Computed values

Within rev-vdW-DF2//r2SCAN+rVV10, the reaction Ru(tmm)(CO)3 → C7H5O3Ru* + H* (by C-H scission; Ru(tmm)(CO)3 = tricarbonyl(trimethylenemethane)ruthenium) at a full inhibitor layer of butylphosphonic acid (bound by BuPO3H2 → PC4H10O3* + ½ H2; 4.8 per nm²), less one molecule per cell, on bare Pt(111) slab (supercell area of 1.67 nm²) (remark: not checked against measurements; the reference layer relaxed to a lower form) is found to have a reaction energy from the separated reactants to the adsorbed products of -0.71 eV.